Within SevenNet-0 (machine-learned potential), monoclinic Sn2GeSi3N8 (Pm) (remark: without LO-TO splitting) is found to have an ω_max(Γ) of 886 cm-1.
monoclinic SnNiAg2 (Pm) was studied in DFT-PBEsol (remark: without LO-TO splitting), where its ω_max(Γ) equals 201 cm-1.
Within DFT (LDA), copper (Cu) is found to have a bulk modulus of 202 GPa. Experimentally, it has a bulk modulus of 137.8 GPa.
PtCoNi6 (P4/mmm) was studied in SevenNet-l3i5 (machine-learned potential) (remark: without LO-TO splitting), where its ω_max(Γ) equals 285 cm-1.
Within Tersoff (force field), orthorhombic Ge5Si (Imm2) (under biaxial strain of +1.5% in the (001) plane, other dimensions fixed) is found to have a strain energy of 5.671 meV atom⁻¹ and an average in-plane stress (tensile positive) of 2.645 GPa.
trigonal AlGa5N6 (P3m1) ((0001) in-plane biaxial strain of -1%) was studied in DFT-PBEsol, where its orientationally averaged effective hole mass (harmonic average) equals 0.526 mₑ, its strain energy equals 3.066 meV atom⁻¹ and its average in-plane stress (tensile positive) equals -4.488 GPa.
monoclinic AgH4YO4 (P2/m) was studied in PBE0@PBE, where its calculated direct band gap equals 4.275 eV.
Within DFT-PBE, hexagonal zirconium diphosphide (ZrP2) (P6/mmm) is found to have a crystal density of 5.150 g/cc, a mean distance to the closest neighbouring atom of 2.551 Å, a unit cell dimension a of 4.105 Å, a c-axis lattice parameter of 3.384 Å and a ⟨d_NN⟩ (P site, 3-fold coordination) of 2.370 Å. Measurements on ZrP2 (Pnma) find a density of 5.098 g/cm³ (X-ray).
Within HSE06@PBE, trigonal Al2BAs3 (P3m1) is found to have a calculated direct band gap of 0.950 eV.
rock salt tin antimonide was studied in DFT-PBEsol, where its crystal density equals 7.077 g/cc, its mean distance to the closest neighbouring atom equals 3.044 Å, its unit cell dimension a equals 6.089 Å and its ⟨d_NN⟩ (Sb site, 6-fold coordination) equals 3.044 Å. Experimentally, it has a density of 6.94 g/cm³ (B1) and a = 6.142 Å (cubic B1).
Within MS2, tetragonal zirconium germanate (ZrGeO4) (I-4m2) ((110) in-plane biaxial strain of -1.5%) is found to have a calculated direct band gap of 3.677 eV.
tetragonal AlCo2Ta (P4/mmm) (AFM, alternating (100) planes) was studied in DFT-PBEsol, where its magnetic moment equals 0.00 Bohr magnetons per atom. Measurements on AlCo2Ta (phase not stated) find a saturation moment per atom of 0.375 μB (at 4.2 or 5 K).